Simulation summary

1. Fe3CoMn2 (P3m1): DFT (PBEsol) volume per atom 10 Å^3/atom
2. wurtzite AlN (#186), -2% uniaxial strain parallel to [0001]: DFT (PBEsol) lowest optical-branch frequency at the BZ center (negative for an imaginary mode) 241.1 cm-1
3. GeO8Zr3 (#121): PBE0@PBE theoretical lowest direct band-gap energy E_dir 6.872 eV
4. alpha-Ti: PET-MAD-S 1.6 (machine-learned potential) (remark: without LO-TO splitting) maximum zone-center phonon frequency (no LO-TO splitting) 193 cm-1